Computed values

r2SCAN+rVV10 predicts that Cs$_2$CaSn$_2$S$_4$ (C2/m) has a formation energy per atom of -1.30 eV atom⁻¹.
r2SCAN+U gives RbMn(PO$_4$)$_2$ (P$\bar{1}$) a formation energy per atom of -2.16 eV atom⁻¹.
r2SCAN gives AcNpPO$_2$ (Cmcm) a formation energy per atom of -2.91 eV atom⁻¹.
r2SCAN gives Li$_3$CeTh$_2$Se$_6$ (C2/m) a formation energy per atom of -1.76 eV atom⁻¹.